According to HISS, the N_O centre near the interface of Al2O3-capped Al0.25Ga0.75N(0001) (2.9 Å into the amorphous Al2O3 from interface 2, the N face, (000-1), of Al0.25Ga0.75N against Al2O3, at a site bonded to 3 Al, Fermi level at the VBM of Al0.25Ga0.75N, against N2 molecules and O2 molecules) (remark: one site in one model; not checked against measurements) has a ΔE_f, charge state 0 of 5.75 eV and a ΔE_f, charge state -1 of 8.15 eV. At the transition-state theory on r2SCAN+rVV10 level, the reaction As-Se + NH3 → As-NH2 + H-Se of one molecule with one As-Se bond in amorphous As2Se3 network (for one representative 2.41 Å As–Se bond, attacked As coordinated by 3 Se, leaving Se by 2 As, As–Se–As angle 94°) (remark: not checked against measurements; a learned potential made the glass; other bonds change too; includes the molecule's move from another atom, where it may react more easily; a higher saddle may lie on the way; no tunnelling or back reaction) shows a log₁₀(k_0/s⁻¹) at 25 °C, with the zero-point term absorbed into the prefactor k_0 of 15.9, a common logarithm of the rate constant in s⁻¹ at T = 400 °C, given a molecule neighboring the bond of 0.6, a log₁₀(k_0/s⁻¹) at 400 °C, with the zero-point term absorbed into the prefactor k_0 of 14.6, a common logarithm of the rate constant in s⁻¹ at T = 900 °C, given a molecule neighboring the bond of 6.3 and a log₁₀(k_0/s⁻¹) at 900 °C, with the zero-point term absorbed into the prefactor k_0 of 14.3. According to r2SCAN-D4/SMD//B3LYP-D4, the silicon nitride wet-etch step in which two HF molecules cleave the Si-N bond of the model cluster Si(NHSiH3)(NH2)2-NH2 in water (extra explicit H2O: 3, etchant: 1 mol/L, preassociated, mechanism: associative) (remark: this method missed its lab check; the change with temperature is unreliable; ωB97M-V's Si-N barriers are far below those from measured etch rates) has a base-10 logarithm of the per-bond Eyring rate in s⁻¹ at 80 °C and a pre-associated etchant concentration of 1 mol L⁻¹ of 6.5. According to r2SCAN+rVV10, the etch step (*O)3Si(OH) + HF(g) + NH3(g) → (*O)2SiF(OH) + *OH + NH3(g) (HF breaking the Si-O back bond, with NH3 as the proton's relay) on (10-10) face of α-quartz SiO2 carrying 7.6 vicinal silanol groups per nm² (simulation cell of 1.31 nm²) (remark: a proton is already shared or passed in the adsorbed state) has a change in zero-point energy from the adsorbed reactant to the transition state of -0.09 eV and a ΔZPE for co-adsorption of both molecules prior to reaction of 0.24 eV. According to HSE, C on Si's site next to interstitial Cl in diamond cubic Si (space group Fd-3m) (net spin 1 μB at charge 0 and 0 μB at charge -1, in a metastable form at charge -1) (remark: one charge would lose its carrier to a band) has a mass-weighted structural difference ΔQ = (Σ m_i ΔR_i²)^½ between charge states 0 and -1 of 1.20 amu^½ Å and a maximum ionic displacement between the 0 and -1 charge states of 0.18 Å. At the r2SCAN+rVV10 level, an Ga3≡N• dangling bond near the Al2O3/GaN(0001) interface (1.0 Å into the GaN from interface 2, the N face, (000-1), of GaN against Al2O3, total charge 0, reaction: N-H + H′2 → N-H′ + HH′) (remark: one path at one site in one model; not checked against measurements) shows an initial-state energy relative to the isolated neutral passivated site and gas-phase H2 of 0.65 eV, a transition-state energy E_TS referenced to the isolated neutral passivated dangling bond and H2(g) of 3.73 eV and an E_final − [E(isolated neutral passivated site) + E(H2, gas)] of 0.65 eV. At the r²SCAN level, an O atom (of a hydroxyl; neighbours Zn at 1.91 Å (which has 4 O), In at 2.30 Å (6 O); H at 0.976 Å; 0.98 Å from the defect) at interstitial H (charge +1; as a hydroxyl; nearest metals Zn at 2.4 Å, In at 2.6 Å, In at 2.8 Å, In at 2.9 Å and In at 3.0 Å) in amorphous InZnO_x (In/Zn = 2/1) (remark: such values missed their lab check; a learned potential made the glass; the structure isn't a minimum in HSE06; the sign means little, as η is near 1) shows an electric quadrupole coupling constant C_Q of the O-17 nucleus of 5.94 MHz and an asymmetry η_Q of the quadrupole coupling tensor of 0.80. At the RPBE on rescaled r2SCAN geometries level, a freestanding 1.68 nm (100) film of platinum monosilicide (space group Pnma, no. 62) (24 atomic planes, Si termination top and bottom, bulk-truncated d_12(Si–Pt) = 0.96 Å, 300 K, I ∥ [001]) (remark: not checked against measurements) shows a ballistic-limit G/W (chemical potential shift Δμ = -0.2 eV) of 7.54 G₀/nm, a ballistic-limit G/W (chemical potential shift Δμ = -0.1 eV) of 7.98 G₀/nm, a ballistic-limit G/W (chemical potential shift Δμ = +0.1 eV) of 7.74 G₀/nm and a ballistic-limit G/W (chemical potential shift Δμ = +0.2 eV) of 8.07 G₀/nm. At the r2SCAN with HSE06 band edges level, Si-site Gd in α-trisilicon tetranitride (substituting at Wyckoff site 6c with 4 N around it at a mean 1.74 Å, best-case growth environment for doping, Gd at -3.14 eV and Si at -1.6 eV versus their elemental reservoirs) (remark: not converged with the cell's size; an unsure finite-size correction; the guest's 4f shell is frozen; not checked against measurements) shows a formation energy at the VBM for charge state -3 of 18.24 eV, a formation energy at the VBM for charge state -4 of 24.90 eV and a formation energy at the VBM for charge state -5 of 30.59 eV. At the TASK on r2SCAN geometries level, rutile GeO2 (P42/mnm) doped with Hf on 2.08% of the Ge sites (7.5×10²⁰ cm⁻³) (periodic neutral impurities, r2SCAN lattice of the undoped host, spin-orbit coupling neglected) (remark: not checked against measurements) shows a mean energy of the lowest Hf d resonance in the conduction band relative to the VBM of 5.73 eV, a minimum energy of the lowest Hf d level in the CB, measured from the valence band maximum of 5.65 eV, an E_top − E_VBM of the lowest Hf d resonance in the conduction band of 5.90 eV, a filling of the lowest hafnium d level in the conduction band of 0.0 % and a fraction on Hf of the lowest Hf d level in the conduction band of 38 %. At the harmonic transition-state theory on optB88-vdW//rev-vdW-DF2 level, the surface reaction CH3OH* → CH3* + OH* on C54 TiSi2(131) (Si/Ti termination, a < b < c setting) (remark: the same calculation in rev-vdW-DF2 missed its lab check on barriers) shows a lg(k_fwd/s⁻¹) at 200 °C of 2.7, a lg(k_fwd/s⁻¹) at 300 °C of 4.8, a lg(k_fwd/s⁻¹) at 400 °C of 6.2, a log10 of the reverse rate constant in s⁻¹ at 300 °C, per site at unit coverages of -7.7 and a log10 of the reactive sticking coefficient at 300 °C of -0.2. According to RPBE//rev-vdW-DF2, Ni(cyclo[C(CHCH3)CHCHCHCH])(EtCp) adsorbed on Ni/Si-terminated NiSi(111) precovered with 1.3 (EtCp) per nm² (1.54 nm² cell) (remark: the same calculation in rev-vdW-DF2 missed its lab check on clean surfaces) has a formation energy w.r.t. Ni(s) + CH4(g) + H2(g) of 17.20 eV. At the HSE level, Li on B's site in BN (space group F-43m) shows a luminescence band width at 300 K for capture of an electron by the defect with charge -1 of 0.62 eV. At the HISS + transition-state theory with r2SCAN prefactors level, an O vacancy in amorphous Ga-Zn oxide (Ga:Zn = 2:1) (168-atom sample no. 4) (remark: a learned potential made the glass; not checked against measurements) shows a log10 D (cm²/s) at 100 °C, q = +2 of -23.1, a log10 D (cm²/s) at 200 °C, q = +2 of -18.6, a log10 D (cm²/s) at 300 °C, q = +2 of -15.6 and a log10 D (cm²/s) at 400 °C, q = +2 of -13.5. According to ωB97X-D3(BJ), the gas-phase abstraction Si(CH3)3(N(CH3)2) + Br → Si(CH3)3(N(CH2)(CH3)) + HBr has an interatomic distance R(Br-H) of the newly created bond in the second product of 1.42 Å, a BO_Mayer(Br–H) of the new bond in product 2 of 0.99 and a Hirshfeld partial charge q(Br) in the second product of -0.10 e. At the ωB97M-V/SMD//B3LYP-D4 level, the third transition state in the aqueous cleavage of the Si-H bond of SiH(GeH3)2-H (a cluster model of SiGe) by OH⁻ with N(CH3)4⁺ (3 further explicit waters, etchant at 1 mol/L, its parts already together, associative path; at this point: H transfer) shows a net atomic charge of the silicon centre from intrinsic atomic orbitals of 0.76 e and a partial charge on the leaving hydrogen from intrinsic atomic orbital analysis of -0.45 e. At the r2SCAN+rVV10 level, initially bare HfN(100), after adsorbing 4.9 F per nm² (0.81 nm² cell) (remark: from a provisional projection; r2SCAN+rVV10's magnetism here may be an artefact) shows a mean ICOHP for F-Hf pairs where the added F binds to 1 Hf of -7.31 eV and an average F–Hf ICOBI of added F atoms coordinated to 1 Hf of 0.85. According to HSE06 ΔSCF on r2SCAN geometries, a Zn atom (with a share of the trapped electrons; neighbours O at 2.06, 2.16, 2.21, 2.22 and 2.41 Å; nearest metal Ga at 2.56 Å; 5.58 Å from the defect) at interstitial H (charge -1; as a hydroxyl; nearest metals Ga at 2.4 Å, Ga at 2.6 Å, Zn at 2.7 Å, Ga at 2.8 Å and In at 3.0 Å) in amorphous 1:4:1 indium-gallium-zinc oxide (remark: not checked against measurements; a learned potential made the glass; it may ionize in a larger cell; metals trap two of the electrons, and in HSE06 such forms are almost never as stable as charge +1; without the cell's charged background, about 0.2 eV higher per unit of positive charge) has a XPS chemical shift ΔE_b of the Zn 2p level relative to its mean in the defect-free film of -0.39 eV. At the r²SCAN level, HfO2:(Ca,W) in the polar Pca2₁ phase, on 6.25% and 6.25% of cation sites respectively (at zero stress, single quasirandom Hf28Ca2W2O64 supercell without domain walls, tensor axes: 1 long axis, 3 along P (P = 0 in fluorite)) (remark: not checked against measurements) shows an e33 of -1.39 C m⁻², an e31 of -2.31 C m⁻², an e32 of -1.57 C m⁻², an e15 of -0.34 C m⁻² and an e24 of 0.63 C m⁻². At the ωB97X-D3(BJ) level, the gas-phase ligand exchange Rh(EtCp)(CO)2 + AlH3 → RhH(CO)2 + AlH2(EtCp) shows an internuclear separation of the reacting Rh–C bond in the first reactant of 2.22 Å, a Mayer bond order in reactant 1 of the Rh–C bond involved in the reaction of 1.67, a Rh partial charge in the first reactant (Hirshfeld scheme) of 0.21 e, a reacting Al-H bond distance in reactant 2 of 1.59 Å, an Al-H Mayer BO (reacting bond, reactant 2) of 0.95 and a charge on the aluminum centre in the second reactant by Hirshfeld partitioning of 0.49 e. According to ωB97M-V/SMD//B3LYP-D4, the second intermediate in the aqueous cleavage of the Si-N bond of Si(NHSiH3)(NH2)2-NH2 (a cluster model of silicon nitride) by OH⁻ with N(CH3)4⁺ (3 further explicit waters, etchant at 1 mol/L, its parts already together, associative path; at this point: adduct) has a bond order (Wiberg) of the Si–N linkage to the departing fragment of 0.72, a net atomic charge of the silicon centre from intrinsic atomic orbitals of 1.71 e, a partial charge on the leaving nitrogen from intrinsic atomic orbital analysis of -1.01 e and a Si-O Wiberg bond order (new bond) of 0.56. According to DD-RSH-CAM, Al-site Mn in luzonite Ga3AlAs4 (ordered phase of the alloy) (remark: not converged with the cell's size; less sure for a partly filled d or f shell; this method missed its lab check) has a (-1/0) thermodynamic transition level above the valence band edge of 0.00 eV and a (-1/0) thermodynamic transition level below the conduction band edge of 1.89 eV. According to RPBE//rev-vdW-DF2, the reaction Mo(CH2CHCH2)Cp(CO)2* → Mo(cyclo[CCHCHCHCH])(CH2CHCH2)(CO)2* + H* on Mo(321) has a transition-state energy referenced to the vapour-phase reactant of -1.36 eV. According to HSE06-D3(BJ)//r2SCAN+rVV10, the reaction O-H* + (O)2Zr(NEtMe)2* → (O)3Zr(NEtMe)* + HNEtMe (later ligand exchange; following O-H* + Zr(NEtMe)4 → O-Zr(NEtMe)3* + HNEtMe and then O-H* + O-Zr(NEtMe)3* → (O)2Zr(NEtMe)2* + HNEtMe; the grafted Zr is bonded to two O and one OH of the surface) on hydroxylated α-Al2O3(0001), with 15.3 bridging OH per nm² (1.37 nm² cell) has a position of the reacted slab's lowest empty electronic state relative to E_vac after release of any product gas of -0.86 eV.